First-principles data

compound, system, method, H-Br distance (forming bond) [Å], H-Br Mayer bond order (forming bond)
transition state for the gas-phase protolysis reaction BHBr₂ + H₂ → BH₂Br + HBr, singlet reaction channel, ωB97X-D3(BJ), 1.63, 0.51